crystal, case, method, remark, Mo 3d5/2 XPS peak position on a Fermi-referenced binding-energy scale calibrated with one measured line [eV], Mo 3d5/2 core-level shift with respect to the substrate line [eV]
clean Mo(110), "surface Mo atom (bonded to H and 10 Mo, and to O of the adsorbate; 0.1 Å above the adsorbate-free surface's top heavy atom) beside reacted MeOH (split into CH3O (on Mo) and H (on Mo)), coverage 0.89 per nm²", RPBE ΔSCF on r2SCAN+rVV10 geometries, other products may be lower, 227.89, 0.00